First-principles data

cubic Ni3AlH (space group #221), (221)-oriented surface, no spin | r²SCAN | WF: 4.64 eV
orthorhombic CoMn4FeN4 (space group #65), (010)-oriented surface | r²SCAN | WF: 3.52 eV
tetragonal NaCo9Si4 (space group #140), (001)-oriented surface | r²SCAN | WF: 3.84 eV
tetragonal Ti4Cr2InGe (space group #115), (113)-oriented surface | r²SCAN | WF: 3.97 eV
NbNiGe (space group Pnma), (013) surface, no spin | r²SCAN | WF: 4.39 eV
L10 PtHg, (210)-oriented surface | r²SCAN | WF: 4.63 eV
LuFe4Si2 (space group Pnnm), (130) surface | r²SCAN | WF: 4.24 eV
CuAl2-type Fe2B, (310)-oriented surface | r²SCAN | WF: 4.40 eV; vs expt.: Fe2B (I4/mcm): work function 3.3 eV